First-principles data

[DFT (r2SCAN)] V3Ga2C [P4132], interstitial He: binding energy for single-He insertion = -4.61 eV, change in cell volume induced by one extra helium atom = 8.2 Å³, total magnetic moment of the cell with one extra He atom relative to the pristine cell = 0.00 μ_B
[DFT (r2SCAN)] ScHf5 [#189], He_{i}: binding energy for single-He insertion = -2.56 eV, change in cell volume induced by one extra helium atom = 7.4 Å³, total magnetic moment of the cell with one extra He atom relative to the pristine cell = 0.00 μ_B
[DFT (r2SCAN)] Y2Mn2O7 [#227], He_{i}: binding energy for single-He insertion = -1.46 eV, change in cell volume induced by one extra helium atom = 2.8 Å³, total magnetic moment of the cell with one extra He atom relative to the pristine cell = 0.00 μ_B
[DFT (r2SCAN)] HfZrN2 [#166], He_{i}: binding energy for single-He insertion = -3.90 eV, change in cell volume induced by one extra helium atom = 5.4 Å³, total magnetic moment of the cell with one extra He atom relative to the pristine cell = 0.00 μ_B
[DFT (r2SCAN)] TaAu2 [Immm], interstitial He: binding energy for single-He insertion = -3.74 eV, change in cell volume induced by one extra helium atom = 11.3 Å³, total magnetic moment of the cell with one extra He atom relative to the pristine cell = 0.00 μ_B
[DFT (r2SCAN)] SrMg5Ge2 [#71], He_{i}: binding energy for single-He insertion = -1.14 eV, change in cell volume induced by one extra helium atom = 8.5 Å³, total magnetic moment of the cell with one extra He atom relative to the pristine cell = 0.00 μ_B
[DFT (r2SCAN)] Y3Ir2Si3 [Cmcm], interstitial He (remark: in a cell of 32 atoms): binding energy for single-He insertion = -1.20 eV, change in cell volume induced by one extra helium atom = 3.1 Å³
[DFT (r2SCAN)] RbPrB12 [#225], He_{i} (remark: 4f moments left out): binding energy for single-He insertion = -1.65 eV, change in cell volume induced by one extra helium atom = 4.0 Å³, total magnetic moment of the cell with one extra He atom relative to the pristine cell = 0.00 μ_B